Calculated properties

LDA+SOC run on BaLi3 (Pmmm, #47), constrained to the BaMg3 lattice (remark: doubtful) finished: N(E) within ~0.2 eV of EF = 0.806 states/eV per atom, average electron speed at the Fermi level = 3.630 10⁵ m/s
LDA run on TaNi2Cu (I4/mmm, #139), constrained to the HfNi2Cu lattice finished: N(E) within ~0.2 eV of EF = 0.871 states/eV per atom, average electron speed at the Fermi level = 1.766 10⁵ m/s, largest atomic spin magnetic moment = 0.000 μB
PBEsol run on inverse Heusler Fe2CoSi (F-43m), -0.75% biaxial strain in the (001) plane finished: N(E) within ~0.2 eV of EF = 0.416 states/eV per atom, average electron speed at the Fermi level = 4.016 10⁵ m/s, spin polarisation near the Fermi level = 45.41 %, largest atomic spin magnetic moment = 2.618 μB, strain-induced change in total energy = 1.017 meV per atom, mean in-plane normal stress in the tension-positive convention = -1.990 GPa
optB86b-vdW run on WNi4Cu (F-43m) finished: N(E) within ~0.2 eV of EF = 0.963 states/eV per atom
HSE06 run on AgLa2 (P4/mmm, #123) finished: N(E) within ~0.2 eV of EF = 0.959 states/eV per atom, Voigt–Reuss–Hill shear modulus = 18.38 GPa, Young's modulus (Voigt–Reuss–Hill average) = 46.87 GPa, C11 = 56.94 GPa, C12 = 25.49 GPa, C13 = 25.78 GPa
PBEsol run on Zr3ScCd4 (I4mm, #107), constrained to the Zr3ScAu4 lattice finished: N(E) within ~0.2 eV of EF = 0.582 states/eV per atom
r2SCAN run on Co2RuSi2 (I4/mmm), +2% biaxial strain in the (001) plane finished: N(E) within ~0.2 eV of EF = 0.514 states/eV per atom, spin polarisation near the Fermi level = -64.85 %, largest atomic spin magnetic moment = 1.364 μB, strain-induced change in total energy = -26.06 meV per atom, mean in-plane normal stress in the tension-positive convention = 1.226 GPa
GAM run on Sc2ZnAl3 (Pmm2, #25) finished: N(E) within ~0.2 eV of EF = 0.465 states/eV per atom
optB88-vdW run on BaCa2LaIr (P4/mmm), on the lattice of BaCa2LaNi finished: N(E) within ~0.2 eV of EF = 0.842 states/eV per atom
MS0 run on SrAu4P2 (R-3m, #166) finished: N(E) within ~0.2 eV of EF = 0.228 states/eV per atom
r2SCAN run on VAu (Pmma, #51) finished: N(E) within ~0.2 eV of EF = 0.951 states/eV per atom, average electron speed at the Fermi level = 2.850 10⁵ m/s, Voigt–Reuss–Hill shear modulus = 47.34 GPa, Young's modulus (Voigt–Reuss–Hill average) = 131.3 GPa, orientationally averaged unscreened plasma frequency = 4.156 eV, directionally averaged resistivity–mean free path product = 9.812 10⁻¹⁶ Ω m²
HSE06 run on Pt6ZnSb (Fm-3m) finished: N(E) within ~0.2 eV of EF = 0.473 states/eV per atom